Simulation summary

Within RPBE on r²SCAN geometries, an Au atom inserted into amorphous Cu50Zr50 (geometry-optimized from the largest cavities, site average) (remark: not checked against measurements; a learned potential made the glass; other atoms move most in some hops) is found to have a solution energy at the easiest hop's saddle (against bulk Au) of 0.21 eV.
an Re atom inserted into amorphous Ru50Ti50 (geometry-optimized from the largest cavities, site average) was studied in RPBE on r²SCAN geometries (remark: not checked against measurements; a learned potential made the glass; other atoms move most in some hops), where its solution energy at the easiest hop's saddle (against bulk Re) equals 1.86 eV.
an extra Sn atom in amorphous Ni50Zr50 (relaxed from the largest voids, mean over sites) was studied in RPBE on r²SCAN geometries (remark: not checked against measurements; a learned potential made the glass; some hops end in hardly any well), where its solution energy at the easiest hop's saddle (against bulk Sn) equals 0.73 eV.
Within PBEsol on r²SCAN geometries, an Ru atom inserted into amorphous TaN (geometry-optimized from the largest cavities, site average) (remark: the same calculation in r2SCAN missed its lab check; a learned potential made the glass; some hops end in hardly any well; an estimate, as the glass settled further at some sites; single hops understate the barrier to diffusion) is found to have a solution energy at the easiest hop's saddle (against bulk Ru) of 2.24 eV.
an In atom inserted into amorphous Ru50Zr50 (geometry-optimized from the largest cavities, site average) was studied in DFT (r2SCAN) (remark: not checked against measurements; a learned potential made the glass; a lower path may be missing; some hops end in hardly any well), where its solution energy at the easiest hop's saddle (against bulk In) equals 1.63 eV.
Within PBEsol on r²SCAN geometries, an extra Zn atom in amorphous Ru80P20 (relaxed from the largest voids, mean over sites) (remark: not checked against measurements; a learned potential made the glass; some hops end in hardly any well) is found to have a solution energy at the easiest hop's saddle (against bulk Zn) of 1.82 eV.
an Re atom inserted into amorphous W2N (geometry-optimized from the largest cavities, site average) was studied in PBEsol on r²SCAN geometries (remark: the same calculation in r2SCAN missed its lab check; a learned potential made the glass; an estimate, as the glass settled further at some sites; the glass settled further at some sites; single hops understate the barrier to diffusion), where its solution energy at the easiest hop's saddle (against bulk Re) equals 2.61 eV.
an Al atom inserted into amorphous W2N (geometry-optimized from the largest cavities, site average) was studied in DFT (r2SCAN) (remark: this method missed its lab check; a learned potential made the glass; other atoms move most in some hops; the glass settled further at some sites; an estimate, as the glass settled further at some sites; single hops understate the barrier to diffusion), where its solution energy at the easiest hop's saddle (against bulk Al) equals 1.75 eV.
Within RPBE on r²SCAN geometries, an extra Au atom in amorphous TaN (relaxed from the largest voids, mean over sites) (remark: the same calculation in r2SCAN missed its lab check; a learned potential made the glass; an estimate, as the glass settled further at some sites; a lower path may be missing; single hops understate the barrier to diffusion) is found to have a solution energy at the easiest hop's saddle (against bulk Au) of 3.86 eV.
an Si atom inserted into amorphous Ru80P20 (geometry-optimized from the largest cavities, site average) was studied in DFT (r2SCAN) (remark: not checked against measurements; a learned potential made the glass; some hops end in hardly any well; other atoms move most in some hops), where its solution energy at the easiest hop's saddle (against bulk Si) equals 0.24 eV.
an extra Mg atom in amorphous Ru70Ta30 (relaxed from the largest voids, mean over sites) was studied in PBEsol on r²SCAN geometries (remark: not checked against measurements; a learned potential made the glass; other atoms move most in some hops; some hops don't start from their lowest state), where its solution energy at the easiest hop's saddle (against bulk Mg) equals 2.54 eV.
Within RPBE on r²SCAN geometries, an extra Y atom in amorphous W36Si14N50 (relaxed from the largest voids, mean over sites) (remark: the same calculation in r2SCAN missed its lab check; a learned potential made the glass; some hops don't start from their lowest state; an estimate, as the glass settled further at some sites; single hops understate the barrier to diffusion) is found to have a solution energy at the easiest hop's saddle (against bulk Y) of -0.73 eV.
an Sn atom inserted into amorphous W39Si23N38 (geometry-optimized from the largest cavities, site average) was studied in RPBE on r²SCAN geometries (remark: the same calculation in r2SCAN missed its lab check; a learned potential made the glass; an estimate, as the glass settled further at some sites; other atoms move most in some hops; the glass settled further at some sites; single hops understate the barrier to diffusion), where its solution energy at the easiest hop's saddle (against bulk Sn) equals 3.50 eV.
an extra In atom in amorphous Ta36Si14N50 (relaxed from the largest voids, mean over sites) was studied in DFT (r2SCAN) (remark: this method missed its lab check; a learned potential made the glass; other atoms move most in some hops; the glass settled further at some sites; an estimate, as the glass settled further at some sites; single hops understate the barrier to diffusion), where its solution energy at the easiest hop's saddle (against bulk In) equals 3.59 eV.
Within DFT (r2SCAN), an Ga atom inserted into amorphous Ru46W28N26 (geometry-optimized from the largest cavities, site average) (remark: this method missed its lab check; a learned potential made the glass; the glass settled further at some sites; an estimate, as the glass settled further at some sites; single hops understate the barrier to diffusion) is found to have a solution energy at the easiest hop's saddle (against bulk Ga) of 1.26 eV.
Within PBEsol on r²SCAN geometries, an Mo atom inserted into amorphous Ta50C25N25 (geometry-optimized from the largest cavities, site average) (remark: the same calculation in r2SCAN missed its lab check; a learned potential made the glass; an estimate, as the glass settled further at some sites; the glass settled further at some sites; single hops understate the barrier to diffusion) is found to have a solution energy at the easiest hop's saddle (against bulk Mo) of 2.25 eV.